Calculated properties

TASK gives an O vacancy with added NH near the interface of amorphous SiO2 on amorphous InGaZnO4 (6.4 Å into the amorphous InGaZnO4 from interface 1) (remark: one site in one model; shallow levels aren't counted; the passivant doesn't stay bonded at the defect; includes a wider rearrangement of the stack) a preferred charge state for a Fermi level at the valence band top of amorphous InGaZnO4 of 4 e and a stable charge state at the CBM of amorphous InGaZnO4 of 0.00 e.

HISS gives an O vacancy near the interface of amorphous Al2O3 on amorphous InGaZnO4 (1.5 Å into the amorphous InGaZnO4 from interface 1, at a site bonded to 1 Ga + 2 In) (remark: one site in one model; shallow levels aren't counted; a nearby site is lower; a lower state of another sort isn't counted; the carrier is trapped on other atoms nearby; a lower structure may be missing) a preferred charge state for a Fermi level at the valence band top of amorphous InGaZnO4 of 2 e and a stable charge state at the CBM of amorphous InGaZnO4 of 0.00 e.

TASK gives O-vacancy defect near the interface of an amorphous HfO2 film on amorphous InGaZnO4 (z = 6.4 Å into a-InGaZnO4 (z = 0 at interface 1), bonding neighbors: 1 Ga, 2 In, 1 Zn) (remark: one site in one model; shallow levels aren't counted; the defect moves or rebonds away from this site; a lower structure may be missing) a preferred charge state for a Fermi level at the valence band top of amorphous InGaZnO4 of 2 e and a stable charge state at the CBM of amorphous InGaZnO4 of 0.00 e.